Simulation summary

r²SCAN run on tungsten (W) in Im-3m, No. 229, in compression along [100], other stresses relaxed finished: true stress in compression at 0.8% strain = 3.79 GPa, true stress in compression at 2% strain = 9.66 GPa, true stress in compression at 4% strain = 19.9 GPa, true stress in compression at 6% strain = 30.5 GPa, true stress in compression at 8% strain = 41.5 GPa, true stress in compression at 10% strain = 50.2 GPa
scalar-relativistic r2SCAN run on pair of neutral B and Os atoms in vacuum, lowest electronic state found finished: relative energy E_rel of the second-lowest vs. the lowest electronic configuration found at 0.2 Å = 0.78 eV, relative energy E_rel of the second-lowest vs. the lowest electronic configuration found at 0.25 Å = 0.87 eV, relative energy E_rel of the second-lowest vs. the lowest electronic configuration found at 1 Å = 0.30 eV, relative energy E_rel of the second-lowest vs. the lowest electronic configuration found at 1.2 Å = 0.74 eV, relative energy E_rel of the second-lowest vs. the lowest electronic configuration found at 1.3 Å = 0.38 eV, relative energy E_rel of the second-lowest vs. the lowest electronic configuration found at 1.4 Å = 0.10 eV
HSE06 ΔSCF on r2SCAN+rVV10 geometries run on hydroxylated monoclinic HfO2(-111) surface (2.3 terminal OH/nm², 2.3 bridging OH/nm²), surface O atom (bonded to 3 Hf; 1.2 Å below the surface's top heavy atom; one of 3 alike) (remark: its lab check passed, but had no case like this) finished: O 1s ionization potential (IP, relative to vacuum, aligned to one experimental line) = 535.15 eV, O 1s BE shift from the substrate signal = -0.04 eV
HSE06 run on trigonal LN, Al-for-Li substitution (Al_Li) (remark: a further charge may be stable) finished: highest stable charge state = 2 e, lower limit of the stable charge states = 0.00 e
r²SCAN run on 3C-SiC in F-43m, Ti on C's site finished: nearest-neighbour Ti–Si distance, charge state 0 = 2.26 Å, Δr(Ti) from the lattice site, q = 0 = 1.11 Å
HSE06 run on low quartz (silicon dioxide), Au interstitial defect (Au_i), charge 0, spin 1/2, about C1 symmetry, nucleus: Si with 4 O at 1.62 to 1.71 Å and 1 Au at 2.42 Å, 2.42 Å from the atom with the most spin (remark: this charge is never the stable one) finished: atomic spin population (Voronoi partitioning) = 0.090 electrons, site-projected net spin of s character (PAW sphere) = 0.006 electrons, PAW-sphere p spin population of the atom = 0.015 electrons, d-projected spin magnetization within the atom's PAW sphere = 0.011 electrons
r²SCAN run on tantalum mononitride (TaN) in P-6m2, No. 187, Co diffusion via vacancies, on Ta's site, paired with a vacancy of Ta finished: Q_Bader(Co), lowest-energy state = 0.72 e, magnetic moment of Co in the lowest-energy state = 2.00 Bohr magnetons, ground-state relaxation volume = -7.2 Å^3, shortest Co-N distance in the lowest-energy state = 2.25 Å, shortest Co-Ta distance in the lowest-energy state = 2.80 Å
HSE06 on r2SCAN geometries run on indium(III) phosphide (InP) in F-43m, No. 216, ordered Ga-for-In substitution (1 per 4 In sites), neutral In3GaP4 cell of symmetry P-43m, in tension along [111], other stresses relaxed (remark: on a coarse k-mesh that may miss the band edges) finished: E_LUMO − E_HOMO at the r²SCAN σ_max (0 in case of carrier doping by the impurity) = 0.43 eV
r2SCAN ΔSCF on r2SCAN+rVV10 geometries run on bare Si(100), with buckled dimers (p(2×2)), F atom (in C4F6, which has no bond to the surface; bonded to C; F-C 1.35 Å; one of 4 alike) of reacted octafluorocyclobutane (split into C4F6 (with no bond to the surface) and 2 × F (on Si)), coverage 0.85 per nm² (remark: its lab check passed, but had no case like this; other products may be lower) finished: F 1s core-electron binding energy (CEBE) from the adsorbate-free substrate's vacuum level on a scale anchored to one measured line = 693.12 eV
r2SCAN-D4//PBE0-D3(BJ) run on gas-phase reaction W(NEtMe)6 + NH3 → W(NH2)(NEtMe)5 + HNEtMe (remark: not checked against measurements; the barrier from the reactants' complex may be much higher) finished: ΔH‡ (298 K), one step, relative to separated reactants = 247.6 kJ/mol
r²SCAN run on InGaZnO4 (amorphous), O atom (bonded to 3 In; 3.43 Å from the defect) at an O vacancy holding two H (charge +2; as one H on metal and a hydroxyl; the missing O was bonded to 1 In, 1 Ga and 1 Zn; nearest metals Zn at 1.9 Å, Ga at 2.0 Å, In at 2.5 Å, Ga at 2.7 Å and Ga at 3.1 Å) (remark: not checked against measurements; a learned potential made the glass; without the cell's charged background, about 0.2 eV higher per unit of positive charge; with the core hole its sign may differ) finished: initial-state O 1s core-level binding energy shift relative to the O average in the defect-free film = -0.46 eV, initial-state O 1s core-level binding energy shift relative to the same atom in the defect-free structure = 0.07 eV
transition-state theory on ωB97M-V//r2SCAN+rVV10 run on bare alpha-Al2O3(0001), etch step CH3F(g) → CH3 (on 1 O) + F (on 1 Al) (CH3F breaking its C-F bond), 1.37 nm² cell (remark: not checked against measurements) finished: log10 of the reaction rate per free site (s⁻¹) from the gas at 1 Torr and 250 °C = -1.4, log10 of the reaction rate per free site (s⁻¹) from the gas at 1 Torr and 600 °C = 0.2, log10 k_ads→TS (s⁻¹) at 25 °C, adsorbed state as reactant = -9.4, log10 k_ads→TS (s⁻¹) at 250 °C, adsorbed state as reactant = 0.1, log10 k_ads→TS (s⁻¹) at 600 °C, adsorbed state as reactant = 5.2
r2SCAN+rVV10 run on wurtzite AlN with Zn on 8.33% of the cation sites and Si on 8.33% of the cation sites, (0001) film at -3% biaxial strain, one quasi-random Al40Zn4Si4N48 cell, uniform polarization reversal through the layered hexagonal structure (remark: this method missed its lab check; real films switch at far lower fields) finished: intrinsic coercive field from the maximum slope of the switching path, forward = 55.5 MV/cm, intrinsic coercive field from the maximum slope of the switching path, backward = 56.4 MV/cm
LAK on r2SCAN geometries run on amorphous In-Ga-Zn-O (In:Ga:Zn = 1:1:2), O atom (neighbours Ga at 1.94 Å (which has 4 O), Zn at 1.94 Å (4 O), Zn at 2.03 Å (4 O); 2.32 Å from the defect) at interstitial H (charge 0; as H on metal; nearest metals Zn at 1.8 Å, Zn at 1.8 Å, Ga at 2.5 Å, Zn at 2.9 Å and Zn at 3.0 Å) (remark: a learned potential made the glass; the structure isn't a minimum in HSE06; this form is never the stable one in HSE06) finished: A_iso(¹⁷O) = -39.7 MHz, smallest-magnitude ¹⁷O A-tensor principal component = -14.6 MHz, ¹⁷O HFC tensor principal value of intermediate magnitude = -15.0 MHz, ¹⁷O hyperfine principal value (largest in magnitude) = -89.4 MHz
PBEsol run on polar orthorhombic Hf0.5Zr0.5O2 (space group 29) with cation-site Y at 6.25% and compensating O vacancies on 1.56% of the O sublattice, (001) film at +2% biaxial strain, one quasi-random Hf15Zr15Y2O63 cell, uniform polarization reversal with the polar and spacer layers swapping roles (remark: not checked against measurements; probably an upper bound) finished: ferroelectric switching barrier = 13.6 meV per formula unit
ωB97X-D3(BJ) run on gaseous PbMe4⁻, doublet, anion of: tetramethyllead (remark: the ion is at best metastable) finished: Pb Hirshfeld charge = 0.21 e, lowest sum of Hirshfeld atomic charges over one CH3 ligand = -0.31 e, highest Hirshfeld charge on any one methyl ligand = -0.29 e, net Hirshfeld spin population at the Pb site = 0.32, minimum Hirshfeld spin population on a single methyl ligand = 0.00, maximum Hirshfeld spin on an individual methyl ligand = 0.34
HSE06 run on HZO (HfZrO4) in Pc, No. 7, vacant O site (Va_O), polar orthorhombic phase, Hf and Zr in alternate (001) planes, charge -1, spin 1/2, on the O site with 2 Hf and 2 Zr at a mean 2.19 Å, about C1 symmetry, nucleus: Zr with 6 O at 2.10 to 2.42 Å, with the most spin finished: atomic spin population (Voronoi partitioning) = 0.296 electrons, site-projected net spin of s character (PAW sphere) = 0.021 electrons, d-projected spin magnetization within the atom's PAW sphere = 0.188 electrons, f-electron spin density integrated over the atomic PAW sphere = 0.001 electrons
optB88-vdW//rev-vdW-DF2 run on AlCl2* + CuI* → AlCl2I* + Cu* step on the (001) surface of θ-CuAl2 with Al termination (remark: this method puts whole depositions too far uphill; the surface itself rearranges) finished: reaction energy E_rxn, non-interacting separate adsorbates = 0.17 eV
r2SCAN + spin-orbit coupling run on SrIn in Fdd2, r2SCAN structure, axes c < a < b (remark: its Fermi surface is small, so slight doping could change this greatly) finished: vF (Fermi-surface average) = 2.69 ×10⁵ m/s
optB88-vdW//r2SCAN+rVV10 run on amorphous TiO2 with 4.1 OH/nm², reaction O-[C3H9Si]* + Hf(NMe2)4 → O-Hf(NMe2)3* + [C3H9Si]NMe2 (Hf(NMe2)4 = tetrakis(dimethylamido)hafnium) at a full inhibitor layer of (dimethylamino)trimethylsilane (bound by SiMe3(NMe2) + H* → SiC3H9* + C2H7N; 3.4 per nm²), 1.46 nm² cell (remark: not checked against measurements; from a constrained structure, not a true saddle; one patch of a glass that a learned potential made) finished: transition-state level, with the zero of energy at the separated reactants = 0.57 eV, activation barrier relative to the adsorbed state = 1.46 eV
r2SCAN-D4//ωB97X-D3(BJ) run on dissociation of an isolated Si(O)H2 molecule into SiH2 and O⁻ upon capture of a free electron (remark: not checked against measurements) finished: thermochemical threshold at 0 K = 4.95 eV
r2SCAN-D4//ωB97X-D3(BJ) run on gas-phase dissociative electron attachment e⁻ + In(dmp) → In + dmp⁻, dmp: 3-dimethylaminopropyl (remark: not checked against measurements) finished: thermochemical threshold at 0 K = 2.43 eV
PBEsol run on S at the bcc Mo Σ5 (210)[001] symmetric tilt GB, one solute atom per 0.89 nm² (remark: only its sign in r2SCAN was checked against measurements) finished: Rice-Wang strengthening energy per solute atom (positive = strengthening, negative = embrittling), solute in its most stable site on either fracture surface = -2.04 eV
r2SCAN+rVV10 run on slab model of the monoclinic ZrO2 (-101) surface (P21/c, free-standing, 4 cation layers), bare (remark: this method missed its lab check; the film left that phase as it relaxed, and what it became depends on the search) finished: (d_1,2 − d_bulk)/d_bulk for cation planes numbered from the surface (mean over both sides of the slab) = -9.3 %, (d_2,3 − d_bulk)/d_bulk for cation planes numbered from the surface (mean over both sides of the slab) = -16.4 %
optB88-vdW//rev-vdW-DF2 run on the reaction SiCl3OCH(CH2N(CH3)2)(CH3)* → SiCl2OCH(CH2N(CH3)2)(CH3)* + Cl* on Ni/Si-terminated NiSi(111) (remark: not checked against measurements) finished: reaction energy E_rxn, non-interacting separate adsorbates = -1.10 eV
RPBE//PBE0-D3(BJ) run on the gas-phase reaction Al(C2H5)Cl2 → AlHCl2 + C2H4 (remark: the same calculation in ωB97M-V missed its lab check) finished: heat of reaction, ΔH, at 298 K = 107.8 kJ/mol
r²SCAN run on amorphous Ga-Zn-O with Ga:Zn = 1:5, Ga atom (bonded to 4 O; 2.89 Å from the defect) at interstitial H (charge -1; as a hydroxyl; nearest metals Zn at 2.4 Å, Zn at 2.4 Å, Zn at 2.4 Å, Ga at 2.9 Å and Zn at 2.9 Å) (remark: such values missed their lab check; a learned potential made the glass; metals trap two of the electrons, and in HSE06 such forms are almost never as stable as charge +1) finished: C_Q(⁷¹Ga) = 14.5 MHz, electric field gradient asymmetry parameter = 0.67
rev-vdW-DF2 run on the reaction CCHCHCCHCHC* → CCHCHCCHCC* + H* on Rh(211) finished: d(C–H) at the transition state for the bond being cleaved = 1.60 Å, magnitude of the TS imaginary frequency with the slab atoms held fixed = 1105 cm-1, net Bader charge of the adsorbate at the transition state = -1.05 e, ZPE correction to Ea,fwd = -0.19 eV
HSE06 run on interstitial fluorine in an a-Al2O3 stack contacted on both sides by TaN(001) electrodes, with an O excess of 4.8 nm⁻², 2.0 Å from the electrode's outer plane at interface 1, 8.0×10¹³ per cm² (remark: one site in one model; another form of the defect shifts it differently; only its sign was checked against measurements) finished: ΔΦB,n (> 0 when the effective work function increases) = 0.12 eV
ωB97M-V//PBE0-D3(BJ) run on gas-phase reaction ZnMe(vinyl) → ZnMe + vinyl (remark: not checked against measurements) finished: bond dissociation enthalpy at 298 K = 339.7 kJ/mol, reaction free energy at 298 K and 1 bar = 294 kJ/mol, reaction free energy at 500 K and 1 bar = 261 kJ/mol, reaction free energy at 700 K and 1 bar = 229 kJ/mol
HISS run on a Si dangling bond (backed by three C) near the interface of SiO2 on the polar faces of 4H-SiC, 0.8 Å into the 4H-SiC from interface 1, the Si face, (0001), of 4H-SiC against SiO2, total charge -1, reaction: Si-H + H in a bond of the channel → bare Si + H2 (remark: one path at one site in one model; the bonds that change differ from those named; an end point may not be fully relaxed; the reactants have a lower arrangement; the same calculation in HSE06 missed its lab check) finished: energy of the initial state relative to the neutral dangling bond alone, H2 in the gas and an electron at the conduction edge of 4H-SiC = 0.59 eV
r²SCAN run on amorphous In-Ga-O with In:Ga = 1:2, O atom (neighbours Ga at 1.89 Å (which has 5 O), Ga at 2.07 Å (5 O), In at 2.09 Å (5 O), In at 2.22 Å (6 O); 3.97 Å from the defect) at an O vacancy (charge +2; the missing O was bonded to 2 In and 1 Ga; nearest metals Ga at 2.1 Å, In at 2.4 Å, In at 2.7 Å, Ga at 3.0 Å and Ga at 3.4 Å) (remark: not checked against measurements; a learned potential made the glass; without the cell's charged background, about 0.2 eV higher per unit of positive charge; with the core hole its sign may differ) finished: initial-state O 1s core-level binding energy shift relative to the O average in the defect-free film = 0.40 eV, initial-state O 1s core-level binding energy shift relative to the same atom in the defect-free structure = 0.92 eV